Simulation summary

SrCaCu2F8 in I-4 was studied in r²SCAN, where its F_vib(50 K) equals 45 meV/atom, its F_vib(100 K) equals 43 meV/atom, its F_vib(200 K) equals 28 meV/atom, its F_vib(298 K) equals 5 meV/atom, its F_vib(600 K) equals -107 meV/atom and its F_vib(1000 K) equals -314 meV/atom. Na2BaCoV2O8 in P-3 was studied in r²SCAN+U, where its F_vib(50 K) equals 63 meV/atom, its F_vib(100 K) equals 61 meV/atom, its F_vib(200 K) equals 49 meV/atom, its F_vib(298 K) equals 29 meV/atom, its F_vib(600 K) equals -70 meV/atom and its F_vib(1000 K) equals -255 meV/atom. CaCu2F9 in P321 was studied in r²SCAN, where its F_vib(50 K) equals 51 meV/atom, its F_vib(100 K) equals 48 meV/atom, its F_vib(200 K) equals 36 meV/atom, its F_vib(298 K) equals 15 meV/atom, its F_vib(600 K) equals -90 meV/atom and its F_vib(1000 K) equals -286 meV/atom. NiV(BO3)2 in P-1 was studied in r²SCAN+U, where its F_vib(50 K) equals 102 meV/atom, its F_vib(100 K) equals 101 meV/atom, its F_vib(200 K) equals 97 meV/atom, its F_vib(298 K) equals 86 meV/atom, its F_vib(600 K) equals 26 meV/atom and its F_vib(1000 K) equals -104 meV/atom. MgMnSc4S8 in R3m was studied in r²SCAN, where its F_vib(50 K) equals 40 meV/atom, its F_vib(100 K) equals 38 meV/atom, its F_vib(200 K) equals 24 meV/atom, its F_vib(298 K) equals 0.0 meV/atom, its F_vib(600 K) equals -114 meV/atom and its F_vib(1000 K) equals -325 meV/atom. GaSbO4 in Cmmm was studied in r²SCAN, where its F_vib(50 K) equals 76 meV/atom, its F_vib(100 K) equals 75 meV/atom, its F_vib(200 K) equals 68 meV/atom, its F_vib(298 K) equals 55 meV/atom, its F_vib(600 K) equals -20 meV/atom and its F_vib(1000 K) equals -174 meV/atom. Within r²SCAN+rVV10, claudetite (As2O3) in P21/c is found to have a F_vib(50 K) of 66 meV/atom, a F_vib(100 K) of 63 meV/atom, a F_vib(200 K) of 51 meV/atom, a F_vib(298 K) of 31 meV/atom, a F_vib(600 K) of -65 meV/atom and a F_vib(1000 K) of -247 meV/atom. Within r²SCAN, Ba2CuZn2P3 in P63/mmc is found to have a F_vib(50 K) of 29 meV/atom, a F_vib(100 K) of 25 meV/atom, a F_vib(200 K) of 4 meV/atom, a F_vib(298 K) of -27 meV/atom, a F_vib(600 K) of -166 meV/atom and a F_vib(1000 K) of -410 meV/atom. Sr2NdTaO6 in P21/c was studied in r²SCAN, where its F_vib(50 K) equals 53 meV/atom, its F_vib(100 K) equals 51 meV/atom, its F_vib(200 K) equals 38 meV/atom, its F_vib(298 K) equals 16 meV/atom, its F_vib(600 K) equals -88 meV/atom and its F_vib(1000 K) equals -284 meV/atom. Within r²SCAN, K2AgF4 in P21/c is found to have a F_vib(50 K) of 35 meV/atom, a F_vib(100 K) of 32 meV/atom, a F_vib(200 K) of 14 meV/atom, a F_vib(298 K) of -14 meV/atom, a F_vib(600 K) of -142 meV/atom and a F_vib(1000 K) of -371 meV/atom. Zr6FeTe2 in P-62m was studied in r²SCAN, where its F_vib(50 K) equals 27 meV/atom, its F_vib(100 K) equals 23 meV/atom, its F_vib(200 K) equals 3 meV/atom, its F_vib(298 K) equals -29 meV/atom, its F_vib(600 K) equals -169 meV/atom and its F_vib(1000 K) equals -414 meV/atom. Within r²SCAN, BaAg2GeS4 in I222 is found to have a F_vib(50 K) of 30 meV/atom, a F_vib(100 K) of 24 meV/atom, a F_vib(200 K) of 1 meV/atom, a F_vib(298 K) of -34 meV/atom, a F_vib(600 K) of -181 meV/atom and a F_vib(1000 K) of -435 meV/atom.